Computed values

* CaLaTi2O6 (Fm-3m, no. 225): revPBE formation energy per atom -3.00 eV/atom
* Ag2Pb (Fm-3m, no. 225): DFT (PBE) density of states within about 0.2 eV of the Fermi energy 0.416 states/eV per atom, average band velocity magnitude at EF 10.03 10⁵ m/s, second-order elastic constant C11 42.18 GPa, second-order elastic constant C12 49.09 GPa, second-order elastic constant C44 -7.53 GPa
* PdCuIn (P3m1, no. 156), on the lattice of AgCuIn: RPBE density of states within about 0.2 eV of the Fermi energy 0.402 states/eV per atom, average band velocity magnitude at EF 7.919 10⁵ m/s
* SiGe (R-3m, no. 166): DFT (PBE) average volume per atom 22.1 Å³/atom